| compound | case | method | remark | ¹⁷⁷Hf A-tensor eigenvalue of smallest magnitude [MHz] | principal component of A(¹⁷⁷Hf) with the second-largest magnitude [MHz] | largest-magnitude principal value of the ¹⁷⁷Hf hyperfine tensor [MHz] |
|---|---|---|---|---|---|---|
| baddeleyite-type hafnium oxide | F_O-Lu_Hf associate, charge -1, spin 1/2, on the O site with 3 Hf at a mean 2.08 Å, about C1 symmetry, nucleus: Hf with 7 O at 2.04 to 2.24 Å, 3.53 Å from the atom with the most spin | HSE06 | hardly checked against measurements for such a metal; the orbital term is left out, and may be large; the isotropic part lacks core polarization | 11.6 | 12.5 | 12.8 |